Simulation summary

We ran r²SCAN+rVV10 on P63/mmc Dy(0001) on P21/c MoO2(010) and found that its separation work is 3.67 J/m², its shortest nearest-neighbor distance across the interface is 2.13 Å and its contact potential is -2.78 eV.

When Rh(111) on LiCl(001) (rock salt structure) is calculated with r²SCAN+rVV10 with HSE06 band edges, the n-type SBH is 4.17 eV.

We ran r²SCAN+rVV10 on cubic ZnGa2O4 (111) on a cubic MgAl2O4 (111) substrate, coincidence cell 3 and found that its separation work is 5.72 J/m², its shortest nearest-neighbor distance across the interface is 1.92 Å and its potential step due to the interface dipole is 1.56 eV.

When the Pb (001)/LaOBr (001) (matlockite type) interface is calculated with r²SCAN+rVV10, the interfacial spacing d is 3.61 Å.

When cubic BP (110) covered by trigonal Ti2O (10-10) is calculated with r²SCAN+rVV10 with HSE06 band edges (remark: this method failed a lab check: a barrier's change between two metals on one substrate), the n-type SBH is 1.04 eV and the p-type SBH is 0.909 eV.

When hexagonal Mg (0001) on a hexagonal BeO (10-10) substrate, coincidence cell 3 is calculated with r²SCAN+rVV10, the shortest nearest-neighbor distance across the interface is 2.12 Å and the potential step due to the interface dipole is 0.616 eV.

We ran r²SCAN+rVV10 on cubic TiN (100) on a half-Heusler TaRuSb (100) substrate (remark: this method failed a lab check: work of separation) and found that its separation work is 2.12 J/m².

We ran r²SCAN+rVV10 on I4/mmm NbPd3(101) on R-3m NaInSe2(01-12) (remark: this method failed a lab check: work of separation) and found that its separation work is 2.50 J/m².

When 3C-Ag (100) on a cubic MgRh2O4 (100) substrate is calculated with r²SCAN+rVV10, the shortest nearest-neighbor distance across the interface is 2.20 Å and the potential step due to the interface dipole is -1.12 eV.

We ran r²SCAN+rVV10 with HSE06 band edges on P4/nmm SnO(001) on F-43m AlP(110), fit 2 and found that its valence band offset ΔEv (positive if lower in the substrate) is 1.05 eV and its conduction band offset ΔEc (positive if lower in the substrate) is -0.977 eV.

We ran r²SCAN+rVV10 on cubic ZrOS (100) on a cubic BaSnO3 (100) substrate, coincidence cell 2 and found that its separation work is 2.22 J/m², its shortest nearest-neighbor distance across the interface is 2.05 Å and its potential step due to the interface dipole is 1.02 eV.

When hexagonal Mg (0001) on an orthorhombic RuGa2 (001) substrate is calculated with r²SCAN+rVV10 (remark: this method failed a lab check: work of separation), the separation work is 2.01 J/m².

We ran r²SCAN+rVV10 on I41/amd TiO2(101) on R-3m Bi2Te2S(0001) and found that its separation work is 0.252 J/m², its shortest nearest-neighbor distance across the interface is 3.01 Å and its potential step due to the interface dipole is 0.162 eV.

When CaMoN3 (calcium molybdenum nitride) in C2/m is calculated with r2SCAN, the net magnetization is 0.0 μ_B/atom.

When Ti4Ta2C5 (titanium tantalum carbide) in C2/m is calculated with r2SCAN, the calculated energy gap is 0.0 eV.

We ran r²SCAN+rVV10 on cubic CaO (100) on a cubic CsPbF3 (100) substrate and found that its separation work is 0.792 J/m², its shortest nearest-neighbor distance across the interface is 2.30 Å and its potential step due to the interface dipole is -0.604 eV.

When Sb2Te3 on HfNBr is calculated with r²SCAN+rVV10 with HSE06 band edges (remark: this method failed a lab check: barrier for holes), the valence band offset ΔEv (positive if lower in the top layer) is -1.84 eV.

We ran r²SCAN+rVV10 on trigonal CaMg2Sb2 (0001) on a zinc-blende AgI (111)B substrate and found that its separation work is 0.701 J/m², its shortest nearest-neighbor distance across the interface is 2.80 Å and its potential step due to the interface dipole is -0.793 eV.

We ran r²SCAN+rVV10 with HSE06 band edges on cubic BeSe (110) with a trigonal SrZn2As2 (0001) overlayer and found that its valence band offset ΔEv (positive if lower in the substrate) is 1.41 eV and its conduction band offset ΔEc (positive if lower in the substrate) is -0.843 eV.

We ran r²SCAN+rVV10 on face-centered cubic Pt (111) on a cubic LaMg2 (111) substrate, coincidence cell 2 and found that its separation work is 4.45 J/m², its shortest nearest-neighbor distance across the interface is 2.60 Å and its contact potential is 2.67 eV.

We ran r²SCAN+rVV10 with HSE06 band edges on the Ni (001)/ZnWO4 (010) (wolframite type) interface and found that its n-type SBH is 0.579 eV.

When the junction between Ge0.9375Sn0.0625 and Hg0.125Mg0.875S0.75Se0.125Te0.125 grown on In0.3125Ga0.6875As(110) is calculated with HSE06 with spin–orbit coupling (remark: this method failed a lab check: barrier for electrons), the conduction band offset ΔEc (positive if lower in the first layer) is 0.311 eV.

We ran r²SCAN+rVV10 with HSE06 band edges on cubic GaAs (110) with a cubic KMgF3 (110) overlayer, coincidence cell 2 and found that its valence band offset ΔEv (positive if lower in the substrate) is -6.71 eV and its conduction band offset ΔEc (positive if lower in the substrate) is 1.78 eV.

When cubic Mg2Si (110) on a NaCl-type NaI (110) substrate, coincidence cell 2 is calculated with r²SCAN+rVV10, the separation work is 0.390 J/m², the shortest nearest-neighbor distance across the interface is 2.85 Å and the potential step due to the interface dipole is 0.920 eV.

When the Pt (111)/SnO2-terminated BaSnO3 (001) (cubic perovskite type) interface is calculated with r²SCAN+rVV10, the interfacial spacing d is 2.15 Å.

We ran r2SCAN on the (21-30) surface plane of intermetallic LuNiAl in P-62m (spin-paired calculation) and found that its surface formation energy is 1.7 J/m².

We ran r²SCAN+rVV10 with HSE06 band edges on Os(0001) on ZrO2(−111) (baddeleyite structure) and found that its n-type SBH is 2.05 eV.

When the junction between In0.0625Ga0.9375As0.1875P0.8125 and In0.4375Ga0.5625As0.1875P0.8125 grown on AlAs0.5P0.5(001) is calculated with HSE06 with spin–orbit coupling, the conduction band offset ΔEc (positive if lower in the first layer) is -0.114 eV, the valence band offset ΔEv (positive if lower in the second layer) is -0.0525 eV, the calculated band gap Eg of the first layer is 1.96 eV and the calculated band gap Eg of the second layer is 1.79 eV.

When Fm-3m Ag(110) on Fm-3m SrF2(110), fit 4 is calculated with r²SCAN+rVV10 (remark: this method failed a lab check: work of separation), the separation work is 0.451 J/m².

We ran r2SCAN on Ruddlesden-Popper Ba2SnO4 in I4/mmm and found that its bulk modulus B is 110 GPa.

When α-Li2O (111) covered by fcc Ni (111) is calculated with r²SCAN+rVV10 with HSE06 band edges (remark: this method failed a lab check: a barrier's change between two metals on one substrate), the n-type SBH is 4.75 eV and the p-type SBH is 1.92 eV.

We ran r²SCAN+rVV10 on MgCu2-type ZrW2 (110) on an orthorhombic MgB7 (011) substrate (remark: this method failed a lab check: work of separation) and found that its separation work is 4.54 J/m².